Calculations on CTe14 (R-3m, no. 166) with HSE06+D3 yield a mean electron effective mass of 0.27 electron masses.
Calculations on Ge4STe3 (R3m) with GGA-PBEsol (remark: doubtful: the gap is so narrow that the bands may be inverted) yield a mean electron effective mass of 0.13 electron masses.
Calculations on cesium hexafluorobromate (R-3m, no. 166) (+1.5% uniaxial strain along [0001]) with GGA-PBEsol (remark: doubtful) yield a mean electron effective mass of 2.71 electron masses.
With r²SCAN, we obtain for SrMg2Ti2O7 (Cm) (Cm order with 50% unlike pairs) (remark: doubtful) a mean electron effective mass of 1.23 electron masses.
Calculations on r-BN (R3m) (+1.5% shear strain between [1-100] and [11-20]) with SCAN yield a mean electron effective mass of 0.49 electron masses.
With LAK, we obtain for Li5NBr2 (Immm, no. 71) a mean electron effective mass of 0.39 electron masses.
With rev-vdW-DF2, we obtain for FeSCl7 (P1) (remark: doubtful) a mean electron effective mass of 4.02 electron masses.
With r²SCAN+rVV10, we obtain for LaBi2O4Cl (P4/mmm, no. 123) a mean electron effective mass of 0.29 electron masses.
Calculations on the hafnium platinum nickel silicide Hf3Pt2NiSi3 (P3m1, no. 156) with SCAN yield a mean electron effective mass of 1.05 electron masses.
With GGA-PBEsol, we obtain for brownmillerite Sr2In2O5 (Ima2) (+0.8% biaxial strain in the (100) plane) a mean electron effective mass of 0.29 electron masses.
Calculations on Ca3GeO5 (P-43m) (-0.5% biaxial strain in the (001) plane) with r²SCAN yield a mean electron effective mass of 0.43 electron masses.
Calculations on vacancy-ordered double perovskite cesium platinum iodide (+1.5% biaxial strain in the (111) plane) with mBJ yield a mean electron effective mass of 0.58 electron masses.
Calculations on C16H12O2 (P21/c) with HSE06+D3 (remark: doubtful) yield a mean electron effective mass of 4.15 electron masses.
With r²SCAN, we obtain for CaLaAuSSe2 (Cmcm, no. 63) (at 8 GPa) (remark: doubtful) a mean electron effective mass of 0.53 electron masses.
With r²SCAN+rVV10, we obtain for C20H10N2 (P-1, no. 2) a mean electron effective mass of 3.02 electron masses.
Calculations on CsNbCl6 (F-43m) with GGA-PBEsol (remark: doubtful) yield a mean electron effective mass of 1.91 electron masses.